Computed values

At the r2SCAN level, a tetragonal Li3In2AlTe6(103) slab (I-42d) shows a surface energy per unit area of 0.37 J/m2. At the r2SCAN, with independent particles level, orthorhombic CaWB4 (Pbam) shows a k (film, λ = 193 nm) of 1.73, a 193 nm refractive index (RI) of the film of 2.04 and a film thickness required to reach an optical density of 3 at 193 nm of 61 nm. According to r2SCAN+U, tetragonal BeMoO4 (I-4) has a magnetic moment per atom of 0.00 μ_B/atom. According to Meep, on r2SCAN, hexagonal Zr3O (P6322) has a contrast for dense lines and spaces on the mask of 93.0 % and a mask-induced best-focus difference between two pitches of 11.5 nm. At the r2SCAN level, tetragonal La3BiO4 (P4/mmm) shows a bulk elastic modulus of 45 GPa. According to r2SCAN, Ba3LaAlTiO8 (Pc) has a rigidity modulus of 39 GPa and a Young's modulus of 102 GPa. In the lab, CuInTe2 (I-42d) shows a Young's modulus of 64 GPa (chalcopyrite, ultrasound). At the r2SCAN level, CuInTe2 (I-42d) shows a rigidity modulus of 22 GPa and a Young's modulus of 57 GPa. At the r2SCAN+rVV10 level, rhombohedral Ga3AsS3 (R3m) shows a bulk elastic modulus of 60 GPa. According to r2SCAN, monoclinic Hf3Ti2TaN6 (Cm) has an average volume per atom of 10.8 Å³ per atom. According to r2SCAN, trigonal Hf4ZrAl3C7 (P3m1) has a density of 8.84 g/cc and a decomposition energy (negative if stable) of 21 meV atom⁻¹. According to r2SCAN+U, maricite NaNiPO4 (Pnma) has a bulk elastic modulus of 112 GPa. According to r2SCAN, orthorhombic CaSn4 (Cmcm) has a density of 6.22 g/cc, a decomposition energy (negative if stable) of 78 meV atom⁻¹, an energy of cohesion of 3.28 eV per atom and a Fermi-level density of states of 0.48 per eV per atom.